the gas-phase dissociative ionization e⁻ + Re(O)H → ReH + O⁺ + 2 e⁻ was studied in ωB97M-V//ωB97X-D3(BJ) (remark: not checked against measurements; includes a large, rough spin-orbit shift; a ground state's spin is unsure), where its thermochemical threshold at 0 K equals 19.98 eV. the gas-phase dissociative electron attachment e⁻ + CH3CO → CH2=C=O + H⁻ (parent molecule: acetyl radical) was studied in PBE0-D3(BJ)//ωB97X-D3(BJ) (remark: not checked against measurements), where its thermochemical threshold at 0 K equals 1.20 eV. Within r2SCAN-D4//ωB97X-D3(BJ), the gas-phase ion-pair formation e⁻ + GaMe2(NC4H8) → GaMe2⁻ + NC4H8⁺ (rearranged) + e⁻ (ligand: pyrrolidino) (remark: not checked against measurements) is found to have a thermochemical threshold at 0 K of 7.62 eV. the gas-phase dissociative ionization e⁻ + tBu → Me2C=CH2⁺ + H + 2 e⁻ (parent molecule: tert-butyl radical) was studied in r2SCAN-D4//ωB97X-D3(BJ) (remark: not checked against measurements), where its thermochemical threshold at 0 K equals 10.48 eV. the gas-phase dissociative electron attachment e⁻ + InCl2Br → InCl2⁻ + Br was studied in B2GP-PLYP-D3(BJ)//ωB97X-D3(BJ) (remark: not checked against measurements), where its thermochemical threshold at 0 K equals -0.19 eV. the gas-phase DI channel e⁻ + MnOF$_{2}$ → 2e⁻ + MnOF⁺ + F was studied in r2SCAN-D4//ωB97X-D3(BJ) (remark: not checked against measurements), where its thermochemical threshold at 0 K equals 14.69 eV. Within ωB97M-V//ωB97X-D3(BJ), the electron-induced heterolytic cleavage SnF$_{2}$Cl → SnF$_{2}$⁺ + Cl⁻ in the gas phase (remark: not checked against measurements) is found to have a thermochemical threshold at 0 K of 9.03 eV. the gas-phase dissociative electron attachment e⁻ + AsH2(SMe) → AsH(SMe) + H⁻ was studied in r2SCAN-D4//ωB97X-D3(BJ) (remark: not checked against measurements), where its thermochemical threshold at 0 K equals 2.05 eV.